Calculated properties

Task: estimate the DFT (PBEsol) result for SrBa3F8 in Pm-3m.
Answer: density 4.906 g/cm³, mean distance to the nearest neighbour 2.568 Å, lattice constant a 6.042 Å, mean distance from Ba to its 8 nearest neighbours 2.641 Å and mean distance from Sr to its 8 nearest neighbours 2.544 Å

Task: estimate the r2SCAN meta-GGA result for NbTi2ZrHfN5 in Imm2.
Answer: density 8.162 g/cm³, mean distance to the nearest neighbour 2.178 Å, lattice constant a 3.121 Å, lattice constant b 4.422 Å, lattice constant c 15.58 Å and mean distance from Ti to its 6 nearest neighbours 2.195 Å

Q: What does DFT (PBEsol) give for Pb2TeS in P4/mmm?
A: The density is 8.020 g/cm³, the mean distance to the nearest neighbour is 3.095 Å, the mean distance from S to its 6 nearest neighbours is 3.097 Å and the mean distance from Te to its 6 nearest neighbours is 3.097 Å.

Q: What does DFT (PBEsol) give for Cd2SO in P4/mmm?
A: The density is 6.902 g/cm³, the mean distance to the nearest neighbour is 2.501 Å, the mean distance from O to its 6 nearest neighbours is 2.541 Å and the mean distance from S to its 6 nearest neighbours is 2.541 Å.

Q: What does DFT (PBE) give for In3ScN4 in Pm-3m?
A: The density is 7.287 g/cm³, the mean distance to the nearest neighbour is 2.332 Å, the lattice constant a is 4.665 Å, the mean distance from Sc to its 6 nearest neighbours is 2.332 Å and the mean distance from In to its 6 nearest neighbours is 2.332 Å.

Q: What does DFT (PBE) give for scandium aluminate (ScAlO3) in R3c?
A: The density is 3.963 g/cm³, the mean distance to the nearest neighbour is 1.928 Å, the lattice constant a is 5.111 Å, the lattice constant c is 13.32 Å and the mean distance from Al to its 6 nearest neighbours is 1.943 Å.
When ScAlO3 (perovskite, Pnma) is measured, the density is 4.28 g/cm³.

Task: estimate the DFT (PBEsol) result for CrKSb2S7 in C2.
Answer: density 3.063 g/cm³, mean distance to the nearest neighbour 2.447 Å, lattice constant a 9.386 Å, lattice constant b 10.11 Å, lattice constant c 6.491 Å and β of the conventional cell 100.1 °

Q: What does DFT (PBEsol) give for Cd2Y2KCsN4 in I-42m?
A: The density is 4.541 g/cm³, the mean distance to the nearest neighbour is 2.441 Å, the lattice constant a is 5.898 Å, the lattice constant c is 13.26 Å, the mean distance from Cs to its 6 nearest neighbours is 3.222 Å and the mean distance from K to its 6 nearest neighbours is 3.153 Å.